Simulation summary

## RuSi2 (Cmce)
DFT-r2SCAN results
bulk modulus: 201 GPa

## monoclinic RaCaFe$_4$O$_7$ (Cc, no. 9)
r2SCAN+U results
magnetic moment: 0.00 μB/atom